[SOGGA] InGa2AlAs4 in Pmm2, +2.4% biaxial strain in the (100) plane: strain energy per atom = 11.44 meV per atom, average in-plane normal stress (+ tensile, − compressive) = 3.200 GPa
[DFT (PBEsol)] BeHg3TeS3 in R3m, -2.4% uniaxial strain along [1-100], other dimensions held: strain energy per atom = 3.543 meV per atom, σ_uniaxial (tensile > 0) = -1.991 GPa
[PET-MAD-S 1.6+D3(BJ) (machine-learned potential)] La2SeF2Cl2 in R-3m, +2.4% uniaxial strain along [1-100], other dimensions held: strain energy per atom = 4.938 meV per atom, σ_uniaxial (tensile > 0) = 2.839 GPa
[r2SCAN meta-GGA] FrKF2 in R-3m, -2.4% biaxial strain in the (0001) plane: strain energy per atom = 4.028 meV per atom, average in-plane normal stress (+ tensile, − compressive) = -1.158 GPa